a regular Al-O bond near the interface of Al2SiO5 on GaN(0001), 1.4 Å into the amorphous Al2SiO5 from interface 1, the Ga face, (0001), of GaN against Al2SiO5, total charge 0, reaction: among the atoms of Al-O + HF, a step that breaks O-H, O-Al, O-Al, Al-F, Al-O and Al-F and forms O-H, Al-O, Al-F and Al-O; HISS (remark: one path at one site in one model; an end point may not be fully relaxed; not checked against measurements); initial-state energy relative to the isolated neutral site and gas-phase HF: 0.30 eV